DFT results

We ran ωB97M-V//ωB97X-D3(BJ) on the gas-phase dissociation TeCl(NHMe)⁻ → Te(NHMe)⁻ + Cl (remark: not checked against measurements) and found that its E_diss at 0 K is 2.67 eV.